Formula & Symmetry & Case & Method & K0 [GPa] & expt. \\
\hline
GaAlN2 & P3m1 & -1% biaxial strain in the (11-20) plane & DFT-PBEsol & 207 & - \\
ZrCo₂Si₂ & I4/mmm, #139 & - & PET-OMAD-S (machine-learned potential) & 182 & - \\
antifluorite Rb₂S & Fm-3m, #225 & P = 6 GPa & DFT-PBEsol & 41 & - \\
rocksalt NaF & - & - & DFT-PBE & 45 & bulk modulus 46.5 GPa (rocksalt, 293 K) \\